HSE12 predicts that Ti6CuAlGa (P-6) has an electronic density of states near the Fermi level (within about 0.4 eV) of 0.617 states/eV per atom. HSE06 predicts that the tetragonal Sc₄BBi₂ (0 0 1) surface (I4/mmm, #139) (t_film = 22.4 Å) has a calculated band gap of 0.00 eV. HSE06 predicts that the rhombohedral Cd₄ZnSe₂Te₃ (112̄0) surface (R3m, #160) (t_film = 8.8 Å) has an ionization potential of 5.98 eV. r2SCAN predicts that S substituting for O (next to 1 Mg and 2 Ni) in Mg2Ni3O8 (C2/m) (1 in 16) has a max. atomic spin moment m_s of 0.764 μB. PBEsol predicts that Sr substituting for Ba in Ba2NiSbO6 (I4/mmm) (1 in 6) (remark: doubtful: the average over energy may be far from the value at the Fermi level itself, and can even change the other way) has an electronic density of states near the Fermi level (within about 0.4 eV) of 0.357 states/eV per atom. GFN1-xTB (tight binding) gives rhombohedral GeSi₇ (R3̄m, #166) (biaxial ε_∥ = +0.8% in (0001) ∥ {111}_cubic) an electronic density of states near the Fermi level (within about 0.4 eV) of 0.718 states/eV per atom. PET-OMAD-S (machine-learned potential) gives monoclinic Pd₈AgGa₂ (C2/m, #12) a cell volume per atom of 14.6 Å³ per atom. r2SCAN+D3(BJ)-ATM predicts that rhombohedral KLi₆IrO₆ (R3̄m, #166) has an electronic density of states near the Fermi level (within about 0.4 eV) of 0.235 states/eV per atom, a spin polarization near E_F of -96.81 % and a max. atomic spin moment m_s of 1.031 μB. r2SCAN predicts that the tetragonal WCo₃ (1 0 0) surface (I4/mmm, #139) (t_film = 8.9 Å) (remark: doubtful) has a surface energy of 3.04 J m-2. HISS gives the orthorhombic RaAg₂SnSe₄ (0 0 1) surface (I222, #23) (t_film = 8.5 Å) an electron affinity (EA) of 3.65 eV. PBEsol gives the (010) surface of SrCa4O5 (C2/m) (6.8 Å film) a surface energy of 1.41 J m-2. r2SCAN predicts that a neutral Ni vacancy (14-fold site) in IrCoNi2Al4 (I4mm) (32-atom cell) has an electronic density of states near the Fermi level (within about 0.4 eV) of 0.345 states/eV per atom, a spin polarization near E_F of -2.89 %, a M_tot per cell of 5.904 μB and a max. atomic spin moment m_s of 1.198 μB.